Computed values

compound & space group & system & method & remark & result \\
\hline
HfSiO4 & I4_1/amd, #141 & Ni_{i} center & HSE06 hybrid DFT & a lower state may be missing; this method missed its lab check on levels & zero-phonon line energy E_ZPL for capture of an electron by the defect with charge +2 3.83 eV; dFC (electron capture, initial charge state +2) 1.50 eV; average vibrational quantum for electron capture by a centre of charge +2 64 meV; lower bound on the Huang–Rhys factor S for electron capture in charge state +2 23.3; classical activation energy for non-radiative electron capture by a centre of charge +2 0.91 eV; PL band maximum ħω_max for radiative capture of a CBM electron in charge state +2 2.33 eV \\
alpha-MoTe2 & - & Li_{Mo} center & r2SCAN+rVV10 with HSE06 band edges & - & zero-phonon line energy E_ZPL for capture of an electron by the defect with charge 0 0.72 eV; dFC (electron capture, initial charge state 0) 0.08 eV; free-to-bound emission linewidth at 300 K (electron capture in charge state 0) 0.15 eV \\